Q: What does r²SCAN give for N on Si's site next to Se on Si's site in diamond cubic Si (Fd-3m) (charge 0, C3v symmetry)?
A: The N–Si separation averaged over 3 neighbours of the defect's nitrogen atom (64-site supercell, single-k-point sampling) is 1.839 angstrom and the net spin magnetic moment is 1 μB.